Simulation summary

DD-RSH-CAM run on ZrSiO4 (I4_1/amd), point defect S_O (remark: this charge state isn't settled) finished: d_min(S–Zr), q = -2 = 2.36 Å, S dopant offset from the lattice site at q = -2 = 0.22 Å